DFT results

reaction Ni(iPr-amd)2* → Ni(iPr-amd)* + iPr-amd* on Ni/Si-terminated NiSi(111) precovered with 0.6 iPr-amd per nm², 1.54 nm² cell, iPr-amd: N,N'-diisopropylacetamidinate / rev-vdW-DF2 (remark: the surface itself rearranges; the layer rearranges into a higher form than its reference, and a lower one may exist; DFT didn't follow the whole path) / TS Ni···N distance (bond cleavage): 2.07 Å / magnitude of the TS imaginary frequency with the slab atoms held fixed: 70 cm⁻¹ / net Bader charge of the adsorbate at the transition state: -1.33 e / ZPE correction to the forward barrier: -0.01 eV
surface reaction Ni(CH3N(CH3)CH2CHN(CH3)CH3)Cl2(ads) → NiCl2(ads) + CH3N(CH3)CH2CHN(CH3)CH3(ads) on Al-terminated NiAl(100) / rev-vdW-DF2 (remark: the saddle has no imaginary mode on a rigid slab; an earlier saddle may be higher) / TS Ni···N distance (bond cleavage): 2.50 Å / net Bader charge of the adsorbate at the transition state: -3.09 e / ZPE correction to the forward barrier: -0.05 eV